Calculated properties

- amorphous SiO2 with 4.1 OH per nm², reaction O-H* + Ru(EtCp)2 → O-Ru(EtCp)* + EtCpH (Ru(EtCp)2 = bis(ethylcyclopentadienyl)ruthenium) at a full inhibitor layer of tris(dimethylamino)(methyl)silane (bound by SiMe(NMe2)3 + H* → SiC5H15N2* + C2H7N; 1.4 per nm²), 1.45 nm² cell, gas at 10 Pa: transition-state theory on HSE06-D3(BJ)//r2SCAN+rVV10 (remark: not checked against measurements; one patch of a glass that a learned potential made; the slab has a lower form; with estimated vibrations) log10 of the desorption rate constant of the gaseous product in s⁻¹ at 250 °C 8.6, log10 of the reaction probability per surface collision at 250 °C -25.5
- a-HfO2 slab with 6.7 surface OH per nm², reaction OH* + Hhfac → hfac* + H2O (Hhfac = hexafluoroacetylacetone (enol)), in-plane cell area 1.19 nm², pressure of the gas 10 Pa: transition-state theory on HSE06-D3(BJ)//r2SCAN+rVV10 (remark: not checked against measurements; one patch of a glass that a learned potential made; other bonds change too) log10 of the desorption rate constant of the gaseous product in s⁻¹ at 250 °C 0.2